compound; symmetry; theory; result
BaHgSe2; Pmc21, orthorhombic; r2SCAN+rVV10; "elastic constant (C11) 64.3 GPa; elastic constant (C12) 26.1 GPa; elastic constant (C13) 23.0 GPa; elastic constant (C22) 55.0 GPa; elastic constant (C23) 29.9 GPa; elastic constant (C33) 56.7 GPa"
La2Pt6SiB; I4mm, tetragonal; r²SCAN; "elastic constant (C11) 234 GPa; elastic constant (C12) 118 GPa; elastic constant (C13) 129 GPa; elastic constant (C33) 243 GPa; elastic constant (C44) 60.3 GPa; elastic constant (C66) 49.5 GPa"
RhCu2Al4; Cmmm, orthorhombic; r²SCAN; "elastic constant (C44) 95.6 GPa; elastic constant (C55) 88.4 GPa; elastic constant (C66) 114 GPa"
C10H28Cl2N2O2S2; P-1, triclinic; r2SCAN+rVV10; "elastic constant (C24) 0.7 GPa; elastic constant (C25) -1.6 GPa; elastic constant (C26) -0.8 GPa; elastic constant (C34) -1.4 GPa; elastic constant (C35) -4.1 GPa; elastic constant (C36) 0.5 GPa"